Compound  Case  Method  Remark  Upper limit of log10 k∞ (k∞ in s⁻¹) at 200 °C  Upper limit of log10 k∞ (k∞ in s⁻¹) at 300 °C  Upper limit of log10 k∞ (k∞ in s⁻¹) at 400 °C
gas-phase reaction ZnH(tBu) → ZnH + tBu  -  a collision-limit estimate on r²SCAN-D4//PBE0-D3(BJ)  not checked against measurements  -5.6  -1.4  1.5
gas-phase reaction Ni(CO)4 → Ni(CO)3 + CO  -  a collision-limit estimate on PBE0-D3(BJ)  not checked against measurements  6.0  8.2  9.6
gas-phase reaction Zr(MeCp)2Me(OMe) → Zr(MeCp)Me(OMe) + MeCp  -  a collision-limit estimate on ωB97M(2)//PBE0-D3(BJ)  not checked against measurements  -21.9  -14.3  -8.9
gas-phase reaction Ta(NEt)(NEtMe)3 → Ta(NEt)(NEtMe)2 + NEtMe  -  a collision-limit estimate on r²SCAN-D4//PBE0-D3(BJ)  not checked against measurements  -17.9  -11.2  -6.4
gas-phase reaction Bi(tBu)Cl2 → BiCl2 + tBu  -  a collision-limit estimate on ωB97M-V//PBE0-D3(BJ)  not checked against measurements  -0.4  3.1  5.6
gas-phase reaction ZrPh(NMe2)3 → Zr(NMe2)3 + Ph  -  a collision-limit estimate on r²SCAN-D4//PBE0-D3(BJ)  not checked against measurements  -17.2  -10.8  -6.4
the gas-phase reaction CdMe2 → CdMe + Me  -  a collision-limit estimate on r²SCAN-D4//PBE0-D3(BJ)  not checked against measurements  -8.2  -3.6  -0.4
gas-phase reaction SnH2Cl2 → SnH2Cl + Cl  -  a collision-limit estimate on r²SCAN-D4//PBE0-D3(BJ)  not checked against measurements  -24.4  -17.2  -12.1
the gas-phase reaction ZnMe(OAc) → ZnMe + OAc  -  a collision-limit estimate on ωB97M(2)//PBE0-D3(BJ)  not checked against measurements  -31.5  -22.8  -16.7
gas-phase reaction Ga(mmp)3 → Ga(mmp)2 + mmp  mmp: 1-methoxy-2-methyl-2-propoxo  a collision-limit estimate on ωB97M-V//PBE0-D3(BJ)  not checked against measurements  -23.3  -15.5  -9.9
gas-phase reaction [Au(Me-amd)]2 → 2 Au(Me-amd)  Me-amd: N,N'-dimethylacetamidinato  a collision-limit estimate on ωB97M(2)//PBE0-D3(BJ)  not checked against measurements  -34.0  -24.4  -17.6
gas-phase reaction WCl5(NMe3) → WCl5 + NMe3  -  a collision-limit estimate on ωB97M-V//PBE0-D3(BJ)  not checked against measurements; spin-orbit coupling is treated only roughly  7.5  9.4  10.7
gas-phase reaction TaO(OH)3 → TaO(OH)2 + OH  -  a collision-limit estimate on r²SCAN-D4//PBE0-D3(BJ)  not checked against measurements  -38.8  -28.9  -21.9
gas-phase reaction AlH2(CF3) → AlH(CF3) + H  -  a collision-limit estimate on ωB97M-V//PBE0-D3(BJ)  not checked against measurements  -23.1  -16.2  -11.4
gas-phase reaction SiMe3(NSi2H6) → SiMe3 + NSi2H6  NSi2H6: disilylamido  a collision-limit estimate on ωB97M-V//PBE0-D3(BJ)  not checked against measurements  -34.2  -24.8  -18.2
gas-phase reaction SiH3Br → SiH2Br + H  -  a collision-limit estimate on r²SCAN-D4//PBE0-D3(BJ)  not checked against measurements  -22.6  -15.6  -10.7